First-principles data

| Compound | Space group | Method | Result |
|---|---|---|---|
| mullite-type Al$_8$O$_5$(BO$_4$)(BO$_3$)$_3$ | - | r2SCAN meta-GGA | bulk over shear modulus 1.68; longitudinal sound speed 9.80 km/s; transverse sound speed 5.65 km/s; mean sound speed 6.27 km/s; Debye temperature 860 K; minimum lattice thermal conductivity 2.5 W/(m K) |
| SrLaAgSe3 | Cmcm | r2SCAN+rVV10 shifted to the HSE06 gap | calculated onset above band gap 0.46 eV; onset of direct absorption at 10 per μm 3.38 eV; direct absorption at 589 nm 0.00 per μm; efficiency of an ideal solar cell 0.5 μm thick by direct absorption 7.0 % |